B3LYP-D4/C-PCM with no outer waters gives the [MnF5]²⁻ dianion in the aqueous phase (square pyramidal, quintet) a shortest Mn–F bond distance of 1.864 Å and a longest Mn–F bond distance of 2.016 Å.